{"formula": "zincblende GaP", "sg": "F-43m", "case": "point defect Pd_Ga", "xc": "DD-RSH-CAM", "shortest Pd–P bond length, q = +1 [Å]": 2.29, "Pd dopant offset from the lattice site at q = +1 [Å]": 0.23, "shortest Pd–P bond length, q = 0 [Å]": 2.33, "Pd dopant offset from the lattice site at q = 0 [Å]": 0.12, "shortest Pd–P bond length, q = -1 [Å]": 2.32, "Pd dopant offset from the lattice site at q = -1 [Å]": 0.16}